1. Cs₂KCoC₆N₆ [P2₁/c]: r2SCAN meta-GGA nearest neighbours (C–N) 1.16 Å, nearest neighbours (Co–C) 1.87 Å, nearest neighbours (K–N) 2.80 Å, nearest neighbours (Cs–N) 3.23 Å
2. ordered Hf₀.₂₅Ti₀.₇₅N [Cmmm]: r2SCAN meta-GGA plasma frequency 6.80 eV, rms Fermi velocity 6.61 ×10⁵ m/s, resistivity times mean free path 7.30 ×10⁻¹⁶ Ω m², lowest plasma frequency 6.61 eV, highest plasma frequency 6.95 eV, resistivity times mean free path along best axis 7.10 ×10⁻¹⁶ Ω m²
3. Pt₄Zr₃ [R3̄]: r2SCAN meta-GGA elastic constant (C15) 5.0 GPa
4. BaTa2F12 [P1]: r2SCAN meta-GGA mean Bader basin volume (Ba) 24.1 Å³, mean Bader basin volume (Ta) 8.7 Å³, mean Bader basin volume (F) 15.4 Å³
5. RbBa2BiO5 [Immm]: r2SCAN meta-GGA hole mass (along b) 2.9 m_e, hole mass (along c) 3.7 m_e, hole mass (along a) 5.9 m_e
6. (CH₃NH₃)₂AgInBr₆ [P3̄]: r2SCAN+rVV10 distance to the next valence band 0.00 eV
7. ZrHfO [P2₁/c]: r2SCAN meta-GGA mean Bader basin volume (Hf) 19.0 Å³, mean Bader basin volume (Zr) 17.4 Å³, mean Bader basin volume (O) 10.3 Å³
8. TiBr₂ (titanium dibromide) [P6₃mc]: r2SCAN+U+rVV10 mean electron effective mass 4.10 m_e
9. Ga₂Pt₈LaCa [P6/mmm]: r2SCAN meta-GGA resistivity times mean free path along worst axis 20.8 ×10⁻¹⁶ Ω m²
10. NaZn(OH)3·3H2O [P-1]: r2SCAN+rVV10 energy above hull 8 meV/atom, cohesive energy 3.63 eV/atom, density 2.27 g/cm³
11. C14H13Cl2NO3 [P-1]: r2SCAN+rVV10 field gradient Vzz (N) -10.4 ×10²¹ V/m², field gradient's asymmetry (N) 0.94, quadrupole coupling size (N) 5.14 MHz, highest NQR line (N) 5.07 MHz
12. CoZnO₃ [P1̄]: r2SCAN+U mean spins with what they induce (Co) 1 μB
13. MoSc₆Sb₂ [P6̄2m]: r2SCAN meta-GGA electrons per atom (filled shells, Sb 5p) 4.1, band centre from the Fermi level (filled shells, Sb 5p) -3.19 eV
14. BaAu5Ga3 [Cmcm]: r2SCAN meta-GGA formation energy -0.45 eV/atom
15. Mo₄Sm₂O₁₅ [P1̄]: r2SCAN meta-GGA distance to the next valence band 0.00 eV
16. Cu₆MgSi₂ [P4/mmm]: r2SCAN meta-GGA states at the Fermi level 0.29 per eV per atom